Simulation summary

Compound; Space group; Theory; Result
PbTe3Th; P2_1/m; r2SCAN+SOC; "valence-band spin-splitting energy 0.00 meV; valence-band spin-splitting coefficient α 0.00 eV Å; conduction-band spin splitting 0.00 meV; conduction-band spin-splitting coefficient α 0.00 eV Å"
WMo2Mn5B2; P4/mbm; r2SCAN; "average atomic basin volume of tungsten from Bader analysis 16.2 Å^3; average atomic basin volume of molybdenum from Bader analysis 14.6 Å^3; average atomic basin volume of manganese from Bader analysis 10.5 Å^3; average atomic basin volume of boron from Bader analysis 9.2 Å^3"